Formula & Space group & Case & Theory & Theoretical band gap [eV] \\
\hline
hexagonal YAlO3 & P63/mmc & on the r2SCAN structure & CAM-B3LYP & 8.64 \\